crystal; system; functional; remark; result
bare a-InGaZnO4; "surface In atom (bonded to 3 O, and to O of the adsorbate; 1.5 Å below the adsorbate-free surface's top heavy atom) beside reacted H2O (split into OH (on Ga and In) and H (on O)), coverage 0.86 per nm²"; r2SCAN ΔSCF on r2SCAN+rVV10 geometries; "its lab check passed, but had no case like this; one small patch, and a learned potential made the glass; its calibration, in a metal, may not carry over; other products may be lower"; In 3d5/2 BE (vs. E_vac of the adsorbate-free surface, one-point calibration to experiment) 451.18 eV
hydroxylated bixbyite In2O3(111), with 3.4 bridging OH per nm²; -; HSE06 ΔSCF on r2SCAN+rVV10 geometries; its calibration, in a metal, may not carry over; interior In 3d5/2 BE (depth ≈ 4 Å, vs. E_vac, one-point calibration to experiment) 448.26 eV